First-principles data

α-alumina, N_O–Ga_Al, lowest-energy configuration for each charge state by DD-r2SCAN (remark: the spin is unsure; not checked against measurements) → relaxation volume ΔV_rel of the +1 charge state, Fermi energy at the valence band edge 6.1 Å³, charge-state +1 relaxation volume, Fermi level pinned to the conduction band edge 14.1 Å³, dE_f/dε_∥ ((001) biaxial strain, tension positive, charge state +1, E_F = E_VBM) -158 meV/%, dE_f/dε for uniaxial stress ∥ [100] (ε > 0 in tension, q = +1, E_F = E_VBM, min. over orientations) -85 meV/%, upper limit over orientations of the formation energy vs. tensile strain slope, uniaxial stress along [100], charge +1, Fermi energy at the valence band edge -27 meV/%